DFT results

WS2, two-dimensional (2D) nanosheet by revPBE → ionization potential (IP) 5.6 eV